First-principles data

r2SCAN gives Ru at the Σ17 (530)[001] symmetric tilt grain boundary in bcc Mo (one solute atom per 0.87 nm²) (remark: not checked against measurements) a surface segregation energy from a substitutional site in bulk Mo, solute at its most stable site on either fracture surface (negative if bound) of -0.96 eV.